First-principles data

| Crystal | System | Method | Remark | Result |
|---|---|---|---|---|
| polar orthorhombic (Pca21) Hf0.25Zr0.75O2 with Ce on 6.25% of the cation sites | stress-free, one quasi-random Zr23Hf7Ce2O64 cell, single domain, axis 1 the long one and 3 along the polarization as counted from fluorite | r²SCAN+rVV10 | not checked against measurements | elastic stiffness coefficient c11 (Voigt notation) 371 GPa; elastic stiffness coefficient c22 (Voigt notation) 386 GPa; elastic stiffness coefficient c33 (Voigt notation) 373 GPa; elastic stiffness coefficient c23 (Voigt notation) 129 GPa; elastic stiffness coefficient c13 (Voigt notation) 114 GPa; elastic stiffness coefficient c12 (Voigt notation) 149 GPa |
| polar orthorhombic (Pca21) ZrO2 with Mn on 6.25% of the cation sites and compensating vacancies on 3.12% of the O sites | stress-free, one quasi-random Zr30Mn2O62 cell, single domain, axis 1 the long one and 3 along the polarization as counted from fluorite | r²SCAN+rVV10 | not checked against measurements | elastic stiffness coefficient c11 (Voigt notation) 341 GPa; elastic stiffness coefficient c22 (Voigt notation) 356 GPa; elastic stiffness coefficient c33 (Voigt notation) 362 GPa; elastic stiffness coefficient c23 (Voigt notation) 123 GPa; elastic stiffness coefficient c13 (Voigt notation) 108 GPa; elastic stiffness coefficient c12 (Voigt notation) 135 GPa |
| Fe-substituted polar orthorhombic ZrO₂ with Fe on 12.5% of cation sites and 3.12% of the O sites vacant to compensate it | zero stress, single Zr₂₈Fe₄O₆₂ SQS, single domain, axis 1 ∥ long axis, axis 3 ∥ P (fluorite reference) | r²SCAN+rVV10 | not checked against measurements | elastic stiffness coefficient c11 (Voigt notation) 297 GPa; elastic stiffness coefficient c22 (Voigt notation) 346 GPa; elastic stiffness coefficient c33 (Voigt notation) 348 GPa; elastic stiffness coefficient c23 (Voigt notation) 117 GPa; elastic stiffness coefficient c13 (Voigt notation) 85 GPa; elastic stiffness coefficient c12 (Voigt notation) 116 GPa |
| wurtzite Al0.75Sc0.25N with Mg on 8.33% of the cation sites and Hf on 8.33% of the cation sites | stress-free, one quasi-random Al28Sc12Hf4Mg4N48 cell, single domain | DFT (r2SCAN) | not checked against measurements | elastic stiffness coefficient c11 (Voigt notation) 295 GPa; elastic stiffness coefficient c12 (Voigt notation) 143 GPa; elastic stiffness coefficient c13 (Voigt notation) 130 GPa; elastic stiffness coefficient c33 (Voigt notation) 194 GPa; elastic stiffness coefficient c44 (Voigt notation) 100 GPa |
| polar orthorhombic (Pca21) Hf0.5Zr0.5O2 with Si on 6.25% of the cation sites | (111) film at -1% biaxial strain, one quasi-random Hf15Zr15Si2O64 cell, single domain, axis 1 the long one and 3 along the polarization as counted from fluorite | r²SCAN+rVV10 | not checked against measurements | elastic stiffness coefficient c11 (Voigt notation) 321 GPa; elastic stiffness coefficient c22 (Voigt notation) 392 GPa; elastic stiffness coefficient c33 (Voigt notation) 384 GPa; elastic stiffness coefficient c23 (Voigt notation) 142 GPa; elastic stiffness coefficient c13 (Voigt notation) 101 GPa; elastic stiffness coefficient c12 (Voigt notation) 136 GPa |
| Lu-substituted wurtzite AlN (50% cation-site substitution) | unstressed single-domain crystal, disorder represented by a single Al₂₄Lu₂₄N₄₈ quasirandom cell | DFT (LDA) | not checked against measurements | elastic stiffness coefficient c11 (Voigt notation) 248 GPa; elastic stiffness coefficient c12 (Voigt notation) 147 GPa; elastic stiffness coefficient c13 (Voigt notation) 134 GPa; elastic stiffness coefficient c33 (Voigt notation) 158 GPa; elastic stiffness coefficient c44 (Voigt notation) 91 GPa |
| wurtzite AlN with Zr on 6.25% of the cation sites and compensating vacancies on 2.08% of the cation sites | (0001) film at -3% biaxial strain, one quasi-random Al44Zr3N48 cell, single domain | DFT (PBEsol) | not checked against measurements | elastic stiffness coefficient c11 (Voigt notation) 382 GPa; elastic stiffness coefficient c12 (Voigt notation) 173 GPa; elastic stiffness coefficient c13 (Voigt notation) 122 GPa; elastic stiffness coefficient c33 (Voigt notation) 330 GPa; elastic stiffness coefficient c44 (Voigt notation) 87 GPa |
| Y-substituted wurtzite Al₀.₈₃Sc₀.₁₇N (16.7% cation-site substitution) | unstressed single-domain crystal, disorder represented by a single Al₃₂Sc₈Y₈N₄₈ quasirandom cell | DFT (LDA) | not checked against measurements | elastic stiffness coefficient c11 (Voigt notation) 275 GPa; elastic stiffness coefficient c12 (Voigt notation) 150 GPa; elastic stiffness coefficient c13 (Voigt notation) 132 GPa; elastic stiffness coefficient c33 (Voigt notation) 209 GPa; elastic stiffness coefficient c44 (Voigt notation) 87 GPa |
| wurtzite Al₀.₇₅Sc₀.₂₅N alloyed with Ca at 4.17% of the metal sites and O at 4.17% of the non-metal sites | unstressed single-domain crystal, disorder represented by a single Al₃₄Sc₁₂Ca₂N₄₆O₂ quasirandom cell | r²SCAN+rVV10 | not checked against measurements | elastic stiffness coefficient c11 (Voigt notation) 312 GPa; elastic stiffness coefficient c12 (Voigt notation) 145 GPa; elastic stiffness coefficient c13 (Voigt notation) 126 GPa; elastic stiffness coefficient c33 (Voigt notation) 235 GPa; elastic stiffness coefficient c44 (Voigt notation) 100 GPa |
| Zn/Zr co-substituted wurtzite AlN with cation-site fractions of 8.33% Zn and 8.33% Zr | (0001) film, εxx = εyy = -2%, single SQS cell (Al₄₀Zn₄Zr₄N₄₈), single ferroelectric domain | DFT (LDA) | not checked against measurements | elastic stiffness coefficient c11 (Voigt notation) 377 GPa; elastic stiffness coefficient c12 (Voigt notation) 172 GPa; elastic stiffness coefficient c13 (Voigt notation) 128 GPa; elastic stiffness coefficient c33 (Voigt notation) 364 GPa; elastic stiffness coefficient c44 (Voigt notation) 88 GPa |
| La-substituted wurtzite GaN (33.3% cation-site substitution) | unstressed single-domain crystal, disorder represented by a single Ga₃₂La₁₆N₄₈ quasirandom cell | DFT (LDA) | not checked against measurements | elastic stiffness coefficient c11 (Voigt notation) 165 GPa; elastic stiffness coefficient c12 (Voigt notation) 95 GPa; elastic stiffness coefficient c13 (Voigt notation) 105 GPa; elastic stiffness coefficient c33 (Voigt notation) 215 GPa; elastic stiffness coefficient c44 (Voigt notation) 33 GPa |
| wurtzite AlN with La on 8.33% of the cation sites | (0001) film at -3% biaxial strain, one quasi-random Al44La4N48 cell, single domain | DFT (LDA) | not checked against measurements | elastic stiffness coefficient c11 (Voigt notation) 363 GPa; elastic stiffness coefficient c12 (Voigt notation) 178 GPa; elastic stiffness coefficient c13 (Voigt notation) 124 GPa; elastic stiffness coefficient c33 (Voigt notation) 389 GPa; elastic stiffness coefficient c44 (Voigt notation) 79 GPa |
| Sc-substituted wurtzite AlN (33.3% of all cation sites) with substitution limited to every second c-plane cation layer | relaxed lattice, Al₃₂Sc₁₆N₄₈ simulation cell, single ferroelectric domain | hybrid DFT (HSE06) | - | elastic stiffness coefficient c11 (Voigt notation) 313 GPa; elastic stiffness coefficient c12 (Voigt notation) 136 GPa; elastic stiffness coefficient c13 (Voigt notation) 131 GPa; elastic stiffness coefficient c33 (Voigt notation) 237 GPa; elastic stiffness coefficient c44 (Voigt notation) 92 GPa |
| Sc-substituted wurtzite GaN (33.3% cation-site substitution) | (0001) film, εxx = εyy = +1%, single SQS cell (Ga₃₂Sc₁₆N₄₈), single ferroelectric domain | DFT (PBEsol) | not checked against measurements | elastic stiffness coefficient c11 (Voigt notation) 265 GPa; elastic stiffness coefficient c12 (Voigt notation) 130 GPa; elastic stiffness coefficient c13 (Voigt notation) 117 GPa; elastic stiffness coefficient c33 (Voigt notation) 199 GPa; elastic stiffness coefficient c44 (Voigt notation) 77 GPa |
| Zn/Ge co-substituted wurtzite GaN with cation-site fractions of 4.17% Zn and 4.17% Ge | unstressed single-domain crystal, disorder represented by a single Ga₄₄Zn₂Ge₂N₄₈ quasirandom cell | DFT (r2SCAN) | not checked against measurements | elastic stiffness coefficient c11 (Voigt notation) 357 GPa; elastic stiffness coefficient c12 (Voigt notation) 131 GPa; elastic stiffness coefficient c13 (Voigt notation) 94 GPa; elastic stiffness coefficient c33 (Voigt notation) 394 GPa; elastic stiffness coefficient c44 (Voigt notation) 96 GPa |
| La-substituted wurtzite GaN (8.33% cation-site substitution) | unstressed single-domain crystal, disorder represented by a single Ga₄₄La₄N₄₈ quasirandom cell | r²SCAN+rVV10 | not checked against measurements | elastic stiffness coefficient c11 (Voigt notation) 305 GPa; elastic stiffness coefficient c12 (Voigt notation) 132 GPa; elastic stiffness coefficient c13 (Voigt notation) 104 GPa; elastic stiffness coefficient c33 (Voigt notation) 337 GPa; elastic stiffness coefficient c44 (Voigt notation) 80 GPa |
| polar orthorhombic (Pca21) Hf₀.₅Zr₀.₅O₂ | Hf₁₆Zr₁₆O₆₄ SQS (one configuration), (111) film, in-plane strain -2% biaxial, single domain, long axis labelled 1, polarization axis labelled 3 with its sense taken from the fluorite parent | DFT (PBEsol) | not checked against measurements | elastic stiffness coefficient c11 (Voigt notation) 427 GPa; elastic stiffness coefficient c22 (Voigt notation) 403 GPa; elastic stiffness coefficient c33 (Voigt notation) 379 GPa; elastic stiffness coefficient c23 (Voigt notation) 138 GPa; elastic stiffness coefficient c13 (Voigt notation) 138 GPa; elastic stiffness coefficient c12 (Voigt notation) 181 GPa |
| Sr/Sn co-substituted wurtzite GaN with cation-site fractions of 12.5% Sr and 12.5% Sn | unstressed single-domain crystal, disorder represented by a single Ga₃₆Sr₆Sn₆N₄₈ quasirandom cell | DFT (r2SCAN) | not checked against measurements; the gap is narrow, which makes responses unsure | elastic stiffness coefficient c11 (Voigt notation) 258 GPa; elastic stiffness coefficient c12 (Voigt notation) 114 GPa; elastic stiffness coefficient c13 (Voigt notation) 93 GPa; elastic stiffness coefficient c33 (Voigt notation) 274 GPa; elastic stiffness coefficient c44 (Voigt notation) 69 GPa |
| Ca-substituted polar orthorhombic Hf₀.₅Zr₀.₅O₂ with Ca on 9.38% of cation sites and 4.69% of the O sites vacant to compensate it | zero stress, single Zr₁₅Hf₁₄Ca₃O₆₁ SQS, single domain, axis 1 ∥ long axis, axis 3 ∥ P (fluorite reference) | DFT (PBEsol) | not checked against measurements; a more distorted form of the stress-free polar phase is lower | elastic stiffness coefficient c11 (Voigt notation) 301 GPa; elastic stiffness coefficient c22 (Voigt notation) 336 GPa; elastic stiffness coefficient c33 (Voigt notation) 357 GPa; elastic stiffness coefficient c23 (Voigt notation) 124 GPa; elastic stiffness coefficient c13 (Voigt notation) 112 GPa; elastic stiffness coefficient c12 (Voigt notation) 138 GPa |
| wurtzite Al0.75Sc0.25N with La on 8.33% of the cation sites | stress-free, one quasi-random Al32Sc12La4N48 cell, single domain | DFT (r2SCAN) | not checked against measurements | elastic stiffness coefficient c11 (Voigt notation) 270 GPa; elastic stiffness coefficient c12 (Voigt notation) 138 GPa; elastic stiffness coefficient c13 (Voigt notation) 116 GPa; elastic stiffness coefficient c33 (Voigt notation) 233 GPa; elastic stiffness coefficient c44 (Voigt notation) 83 GPa |
| polar orthorhombic (Pca21) Hf0.5Zr0.5O2 with La on 6.25% of the cation sites and Ta on 6.25% of the cation sites | stress-free, one quasi-random Hf14Zr14La2Ta2O64 cell, single domain, axis 1 the long one and 3 along the polarization as counted from fluorite | hybrid DFT (HSE06) | not checked against measurements | elastic stiffness coefficient c11 (Voigt notation) 321 GPa; elastic stiffness coefficient c22 (Voigt notation) 394 GPa; elastic stiffness coefficient c33 (Voigt notation) 382 GPa; elastic stiffness coefficient c23 (Voigt notation) 131 GPa; elastic stiffness coefficient c13 (Voigt notation) 96 GPa; elastic stiffness coefficient c12 (Voigt notation) 127 GPa |
| Lu-substituted wurtzite AlN (33.3% cation-site substitution) | (0001) film, εxx = εyy = 0%, single SQS cell (Al₃₂Lu₁₆N₄₈), single ferroelectric domain | DFT (LDA) | not checked against measurements | elastic stiffness coefficient c11 (Voigt notation) 283 GPa; elastic stiffness coefficient c12 (Voigt notation) 145 GPa; elastic stiffness coefficient c13 (Voigt notation) 134 GPa; elastic stiffness coefficient c33 (Voigt notation) 217 GPa; elastic stiffness coefficient c44 (Voigt notation) 88 GPa |
| Dy-substituted wurtzite AlN (33.3% cation-site substitution) | unstressed single-domain crystal, disorder represented by a single Al₃₂Dy₁₆N₄₈ quasirandom cell | r²SCAN+rVV10 | not checked against measurements | elastic stiffness coefficient c11 (Voigt notation) 256 GPa; elastic stiffness coefficient c12 (Voigt notation) 132 GPa; elastic stiffness coefficient c13 (Voigt notation) 123 GPa; elastic stiffness coefficient c33 (Voigt notation) 235 GPa; elastic stiffness coefficient c44 (Voigt notation) 74 GPa |
| polar orthorhombic (space group No. 29) HfO₂ co-substituted with Al (6.25% of cation sites) and Y (6.25% of cation sites) plus compensating O-site vacancies (3.12% of O sites) | zero stress, single Hf₂₈Al₂Y₂O₆₂ SQS, single domain, axis 1 ∥ long axis, axis 3 ∥ P (fluorite reference) | r²SCAN+rVV10 | not checked against measurements; the polar phase is strongly distorted | elastic stiffness coefficient c11 (Voigt notation) 298 GPa; elastic stiffness coefficient c22 (Voigt notation) 409 GPa; elastic stiffness coefficient c33 (Voigt notation) 401 GPa; elastic stiffness coefficient c23 (Voigt notation) 131 GPa; elastic stiffness coefficient c13 (Voigt notation) 89 GPa; elastic stiffness coefficient c12 (Voigt notation) 120 GPa |
| Lu-substituted wurtzite Al₀.₇₅Sc₀.₂₅N (8.33% cation-site substitution) | unstressed single-domain crystal, disorder represented by a single Al₃₂Sc₁₂Lu₄N₄₈ quasirandom cell | r²SCAN+rVV10 | not checked against measurements | elastic stiffness coefficient c11 (Voigt notation) 303 GPa; elastic stiffness coefficient c12 (Voigt notation) 150 GPa; elastic stiffness coefficient c13 (Voigt notation) 131 GPa; elastic stiffness coefficient c33 (Voigt notation) 222 GPa; elastic stiffness coefficient c44 (Voigt notation) 100 GPa |
| Y-substituted polar orthorhombic ZrO₂ with Y on 6.25% of cation sites and 1.56% of the O sites vacant to compensate it | Zr₃₀Y₂O₆₃ SQS (one configuration), (001) film, in-plane strain +1% biaxial, single domain, long axis labelled 1, polarization axis labelled 3 with its sense taken from the fluorite parent | DFT (r2SCAN) | not checked against measurements | elastic stiffness coefficient c11 (Voigt notation) 283 GPa; elastic stiffness coefficient c22 (Voigt notation) 361 GPa; elastic stiffness coefficient c33 (Voigt notation) 356 GPa; elastic stiffness coefficient c23 (Voigt notation) 115 GPa; elastic stiffness coefficient c13 (Voigt notation) 85 GPa; elastic stiffness coefficient c12 (Voigt notation) 101 GPa |
| Yb-substituted polar orthorhombic HfO₂ with Yb on 6.25% of cation sites and 1.56% of the O sites vacant to compensate it | zero stress, single Hf₃₀Yb₂O₆₃ SQS, single domain, axis 1 ∥ long axis, axis 3 ∥ P (fluorite reference) | r²SCAN+rVV10 | not checked against measurements | elastic stiffness coefficient c11 (Voigt notation) 393 GPa; elastic stiffness coefficient c22 (Voigt notation) 401 GPa; elastic stiffness coefficient c33 (Voigt notation) 397 GPa; elastic stiffness coefficient c23 (Voigt notation) 132 GPa; elastic stiffness coefficient c13 (Voigt notation) 120 GPa; elastic stiffness coefficient c12 (Voigt notation) 155 GPa |
| orthorhombic (oIII, Pca2_1) HfO₂ with 1.56% of its oxygen sites left vacant without charge compensation | Hf₃₂O₆₃ supercell, 0% biaxial strain in the (001) film plane, monodomain, long axis in direction 1 and fluorite-referenced polarization in direction 3 | DFT (LDA) | not checked against measurements | elastic stiffness coefficient c11 (Voigt notation) 427 GPa; elastic stiffness coefficient c22 (Voigt notation) 411 GPa; elastic stiffness coefficient c33 (Voigt notation) 385 GPa; elastic stiffness coefficient c23 (Voigt notation) 137 GPa; elastic stiffness coefficient c13 (Voigt notation) 135 GPa; elastic stiffness coefficient c12 (Voigt notation) 174 GPa |
| Sc-substituted wurtzite AlN (41.7% cation-site substitution) | (0001) film, εxx = εyy = -2%, single SQS cell (Al₂₈Sc₂₀N₄₈), single ferroelectric domain | DFT (LDA) | not checked against measurements | elastic stiffness coefficient c11 (Voigt notation) 306 GPa; elastic stiffness coefficient c12 (Voigt notation) 166 GPa; elastic stiffness coefficient c13 (Voigt notation) 148 GPa; elastic stiffness coefficient c33 (Voigt notation) 196 GPa; elastic stiffness coefficient c44 (Voigt notation) 87 GPa |
| Gd-substituted wurtzite Ga₀.₇₅Sc₀.₂₅N (8.33% cation-site substitution) | unstressed single-domain crystal, disorder represented by a single Ga₃₂Sc₁₂Gd₄N₄₈ quasirandom cell | DFT (PBEsol) | not checked against measurements | elastic stiffness coefficient c11 (Voigt notation) 255 GPa; elastic stiffness coefficient c12 (Voigt notation) 135 GPa; elastic stiffness coefficient c13 (Voigt notation) 115 GPa; elastic stiffness coefficient c33 (Voigt notation) 214 GPa; elastic stiffness coefficient c44 (Voigt notation) 68 GPa |
| Y-substituted polar orthorhombic Hf₀.₅Zr₀.₅O₂ with Y on 6.25% of cation sites and 1.56% of the O sites vacant to compensate it | Hf₁₅Zr₁₅Y₂O₆₃ SQS (one configuration), (111) film, in-plane strain +1% biaxial, single domain, long axis labelled 1, polarization axis labelled 3 with its sense taken from the fluorite parent | DFT (LDA) | not checked against measurements | elastic stiffness coefficient c11 (Voigt notation) 371 GPa; elastic stiffness coefficient c22 (Voigt notation) 385 GPa; elastic stiffness coefficient c33 (Voigt notation) 378 GPa; elastic stiffness coefficient c23 (Voigt notation) 129 GPa; elastic stiffness coefficient c13 (Voigt notation) 120 GPa; elastic stiffness coefficient c12 (Voigt notation) 150 GPa |
| polar orthorhombic Hf₀.₅Zr₀.₅O₂ (space group 29) with a cation-site Ce fraction of 9.38% | zero stress, single Zr₁₅Hf₁₄Ce₃O₆₄ SQS, single domain, axis 1 ∥ long axis, axis 3 ∥ P (fluorite reference) | hybrid DFT (HSE06) | not checked against measurements | elastic stiffness coefficient c11 (Voigt notation) 343 GPa; elastic stiffness coefficient c22 (Voigt notation) 404 GPa; elastic stiffness coefficient c33 (Voigt notation) 398 GPa; elastic stiffness coefficient c23 (Voigt notation) 136 GPa; elastic stiffness coefficient c13 (Voigt notation) 105 GPa; elastic stiffness coefficient c12 (Voigt notation) 136 GPa |